{"compound": "inward diffusion of O at the Al/Co-terminated CoAl(110) surface", "system": "1.5 O atoms/nm², from its most stable site up to 2.15 Å deep to that 2.15 to 4.3 Å deep", "method": "r2SCAN+rVV10 on rescaled rev-vdW-DF2 geometries", "remark": "not checked against measurements; the slab may have a lower magnetic state", "overall barrier height excluding zero-point energy [eV]": 0.82}
{"compound": "diamond cubic elemental silicon", "system": "pair made of zinc at a substitutional site and zinc at a substitutional site, charge -1, spin 1/2, about C2h symmetry, nucleus: Si with 4 Si at 2.33 to 2.36 Å, 2.33 Å from the atom with the most spin, mean of 4 alike", "method": "HSE06", "remark": "probably depends on the cell's size", "site spin magnetisation (Voronoi-cell integration) [electrons]": 0.004, "PAW-sphere p spin population of the atom [electrons]": 0.001, "d-orbital spin population in the atom's PAW sphere [electrons]": 0.001}
{"compound": "the gas-phase dissociative ionization e⁻ + SnCl3(OtBu) → SnCl3⁺ + OtBu + 2 e⁻", "method": "B2GP-PLYP-D3(BJ)//ωB97X-D3(BJ)", "remark": "not checked against measurements", "thermochemical threshold Eth(0 K) [eV]": 11.95}
{"compound": "2H-molybdenum(IV) selenide", "space_group": "P6_3/mmc", "system": "interstitial nitrogen atom", "method": "DD-RSH-CAM", "remark": "a lower state may be missing; this method missed its lab check on levels", "no-phonon line energy for electron trapping by the defect in charge state 0 [eV]": 0.71, "structural relaxation energy after a defect of charge 0 captures an electron [eV]": 0.15, "average phonon energy for electron capture in charge state 0 [meV]": 23, "lower-bound estimate of the Huang–Rhys parameter S for electron trapping in charge state 0": 6.4, "classical CC-diagram barrier to nonradiative electron trapping by a defect of charge 0 [eV]": 0.55, "Eem (radiative e⁻ capture, initial charge 0) [eV]": 0.57}
{"compound": "gaseous HNMe2", "system": "name: dimethylamine", "method": "B2GP-PLYP-D3(BJ)//ωB97X-D3(BJ)", "ionisation energy (vertical) [eV]": 8.92, "adiabatic IE [eV]": 8.17}
{"compound": "wurtzite AlN with In on 8.33% of the cation sites", "system": "(0001) film at +3% biaxial strain, one quasi-random Al44In4N48 cell", "method": "r2SCAN+rVV10", "remark": "this method missed its lab check", "electromechanical coupling coefficient k_t² [%]": 13.9}
{"compound": "neutral Rh atom interacting with a neutral Au atom in vacuum", "system": "lowest electronic state found", "method": "scalar-relativistic r2SCAN", "highest occupied one-electron energy level at an internuclear separation of 0.9 Å [eV]": -4.97, "highest occupied one-electron energy level at an internuclear separation of 1 Å [eV]": -4.75, "highest occupied one-electron energy level at an internuclear separation of 1.1 Å [eV]": -5.03, "highest occupied one-electron energy level at an internuclear separation of 1.2 Å [eV]": -4.85, "highest occupied one-electron energy level at an internuclear separation of 1.3 Å [eV]": -4.22, "highest occupied one-electron energy level at an internuclear separation of 1.4 Å [eV]": -3.73}
{"compound": "gaseous AsOCl2", "system": "name: dichlorooxoarsenic", "method": "ωB97X-D3(BJ)", "R_As–O [angstrom]": 1.629, "r(As-Cl) (center to ligand) [angstrom]": 2.150, "Cl–As–Cl angle [degrees]": 101, "bond angle ∠(Cl–As–O) [degrees]": 111}